formula & symmetry & case & theory & remark & result \\
\hline
Ti6PdSn & Pm-3 & - & DFT (r2SCAN) & - & lattice parameter a 5.131 Å \\
CrCuAl2 & P4/mmm & Fe substituting for Cr, 1 in 8 & DFT-PBEsol & - & lattice parameter a 3.918 Å; c lattice constant 3.329 Å; ⟨d⟩ from the doped site to its 12 NNs 2.626 Å; relative change in mean atomic volume -0.264 % \\
Bi$_2$Ti$_6$As & P31m, trigonal & - & DFT (r2SCAN) & - & lattice parameter a 7.269 Å; c lattice constant 3.677 Å \\
W$_5$NbTa$_2$ & Pmm2, orthorhombic & - & DFT (r2SCAN) & - & lattice parameter a 5.130 Å; b-axis lattice constant 5.143 Å; c lattice constant 5.116 Å \\
Fe$_{13}$Si$_3$ & Pm-3m, cubic & Os replacing Fe (site 3 of 4), substitution level 1/26 & DFT-PBEsol & - & lattice parameter a 5.562 Å; ⟨d⟩ from the doped site to its 8 NNs 2.438 Å; relative change in mean atomic volume 1.183 % \\
orthorhombic lanthanum titanium trioxide & Pnma, orthorhombic & Zr replacing Ti, substitution level 1/8 & DFT (r2SCAN) & - & lattice parameter a 5.649 Å; b-axis lattice constant 7.942 Å; c lattice constant 5.590 Å; ⟨d⟩ from the doped site to its 6 NNs 2.082 Å; relative change in mean atomic volume 2.103 % \\
Hg$_3$CdSTe$_3$ & Amm2, orthorhombic & - & DFT-PBEsol & - & lattice parameter a 4.489 Å; b-axis lattice constant 8.990 Å; c lattice constant 12.71 Å; mass density 7.309 g/cc; avg. NN distance r$_{NN}$ 2.686 Å; mean nearest-neighbour (NN) distance of mercury for a coordination number of 4 2.763 Å \\
AlB2-type scandium diboride & - & Zn replacing Sc, substitution level 1/8 & DFT (r2SCAN) & - & lattice parameter a 3.122 Å; c lattice constant 3.526 Å; ⟨d⟩ from the doped site to its 12 NNs 2.541 Å; relative change in mean atomic volume -1.313 % \\
WFeCa$_2$O$_6$ & R3, rhombohedral & Mo replacing W, substitution level 1/4 & DFT (r2SCAN) & doubtful & lattice parameter a 5.503 Å; c lattice constant 13.30 Å; ⟨d⟩ from the doped site to its 6 NNs 1.982 Å; relative change in mean atomic volume -0.423 % \\
WZn$_3$N$_4$ & I-42m, tetragonal & As replacing N, substitution level 1/16 & DFT (r2SCAN) & - & lattice parameter a 4.681 Å; c lattice constant 9.230 Å; ⟨d⟩ from the doped site to its 4 NNs 2.331 Å; relative change in mean atomic volume 4.170 % \\
Bi$_2$OS$_2$ & P4/nmm, tetragonal & P replacing S (1-fold site), x_P = 5% & rVV10 & - & lattice parameter a 4.008 Å; c lattice constant 14.21 Å; average distance from the impurity site to its closest neighbour 2.601 Å; relative change in mean atomic volume 0.340 % \\
Na2MnTeO6 & R3 & V substituting for Mn, 1 in 4 & DFT (r2SCAN) & - & lattice parameter a 5.131 Å; c lattice constant 15.81 Å; ⟨d⟩ from the doped site to its 6 NNs 1.940 Å; relative change in mean atomic volume 0.636 % \\